Computed values

1. Li2BeSiO4 [Pc, monoclinic]: DFT-r2SCAN bulk modulus K 116 GPa
2. MgSnSi2O6 [C2/c, monoclinic]: DFT-r2SCAN hole eff. mass (7° from c) 2.7 mₑ, effective mass of holes in the b direction 29 mₑ, hole effective mass mh* at 7° from the (100) normal 32 mₑ
3. La2Pd3AuZn4 [P-4m2, tetragonal]: DFT-r2SCAN La 5d partial density of states at the Fermi level per eV per La atom 1.11, La 4f partial density of states at the Fermi level per eV per La atom 0.12, Pd 4d partial density of states at the Fermi level per eV per Pd atom 0.17, Au 5d partial density of states at the Fermi level per eV per Au atom 0.089, Zn 3d partial density of states at the Fermi level per eV per Zn atom 0.008
4. SrTiGe2O7 [C2, monoclinic]: DFT-r2SCAN single-crystal elastic constant C44 78.8 GPa, single-crystal elastic constant C55 79.8 GPa, single-crystal elastic constant C66 52.8 GPa, single-crystal elastic constant C15 7.8 GPa, single-crystal elastic constant C25 31.8 GPa, single-crystal elastic constant C35 17.7 GPa
5. CaRhZn4 [Pmma, orthorhombic]: DFT-r2SCAN spectral width of the indefinite-permittivity range 0.00 eV, average interband dielectric loss factor ε″ over the 800–2500 nm band 55
6. Pb4Cu(SO4)2(OH)6 [P-1]: r2SCAN+U E_form -1.39 eV/atom
7. Au2B2Se3S [C2, monoclinic]: DFT-r2SCAN bulk modulus −V(∂P/∂V) 89.6 GPa
8. Sr2AgAu4Zn3 [P-4m2, tetragonal]: DFT-r2SCAN plasma frequency 5.27 eV, root mean square (RMS) electron velocity on the Fermi surface 7.43 ×10⁵ m/s, product of resistivity and mean free path 14.2 ×10⁻¹⁶ Ω m², minimum plasma frequency 4.46 eV, max. plasma freq. 5.64 eV, electrical resistivity times electron mean free path (ρ·λ) for transport along the best axis 12.5 ×10⁻¹⁶ Ω m²
9. HfV5Mo6 [Immm]: DFT-r2SCAN distance between the nearest vanadium and molybdenum atoms 2.59 Å, distance between the nearest hafnium and molybdenum atoms 2.73 Å
10. C14H8AgN3O3 [P-1, triclinic]: DFT-HSE06 calculated band gap 2.84 eV
11. CaHf(PO4)2 [Pnma, orthorhombic]: DFT-HSE06 calculated band gap 7.10 eV
12. K3Ag3HgCl8 [R-3m, rhombohedral]: r2SCAN+rVV10 average partial charge on potassium by Bader partitioning 0.84 e, average partial charge on silver by Bader partitioning 0.62 e, average partial charge on mercury by Bader partitioning 0.92 e, average partial charge on chlorine by Bader partitioning -0.67 e
13. TaWO4 [Cmmm]: r2SCAN+U largest local spin moment inside an integration sphere 1.46 Bohr magnetons
14. CeGdAl2O6 [Imm2, orthorhombic]: r2SCAN+U distance between the nearest aluminum and oxygen atoms 1.89 Å, distance between the nearest gadolinium and oxygen atoms 2.33 Å, distance between the nearest cerium and oxygen atoms 2.36 Å
15. SrLaPd2P2 [P-3m1, trigonal]: DFT-r2SCAN Sr 4d partial density of states at the Fermi level per eV per Sr atom 0.10, La 5d partial density of states at the Fermi level per eV per La atom 0.19, La 4f partial density of states at the Fermi level per eV per La atom 0.042, Pd 4d partial density of states at the Fermi level per eV per Pd atom 0.20, P 3p partial density of states at the Fermi level per eV per P atom 0.26
16. Na3CoMn3S8 [R-3m, rhombohedral]: DFT-r2SCAN resistivity × MFP, worst axis 143 ×10⁻¹⁶ Ω m², spin polarisation of the current 31 %
17. CaTi2Ir2 [I4/mmm]: DFT-r2SCAN wavelength of the reflectance dip 390 nm, R at the reflectance dip 40 %
18. Zr4PdAg [Cmmm, orthorhombic]: DFT-r2SCAN E_form -0.29 eV/atom
19. AuSbSe [C2/c, monoclinic]: r2SCAN+rVV10 distance between the nearest gold and selenium atoms 2.59 Å, distance between the nearest antimony and selenium atoms 2.62 Å
20. Ca2(CN2)Cl2 [C2/m, monoclinic]: DFT-r2SCAN effective mass of electrons 1.50 mₑ
21. C11H19N4O4P [P-1, triclinic]: r2SCAN+rVV10 electron effective mass mn* (density of states) 14 mₑ, NC (300 K) 1.2e+21 cm⁻³, gap to the next-higher conduction band 0.00 eV, valence-band density-of-states effective mass 13 mₑ, Nv at room temperature 1.2e+21 cm⁻³, energy separation between the two highest valence bands 0.22 eV
22. NiRh4In5 [P4/mmm]: DFT-r2SCAN resistivity × MFP, worst axis 16.1 ×10⁻¹⁶ Ω m²
23. Li4Sc3NpTe8 [R-3m, rhombohedral], Np-237 Mossbauer data: r2SCAN+rVV10 δIS (Np, rel. to NpAl2) 20 mm/s
24. Na2Cu2MnSe4 [C2/m, monoclinic]: DFT-r2SCAN Cu magnetic moment -0.08 Bohr magnetons, Mn magnetic moment 4.01 Bohr magnetons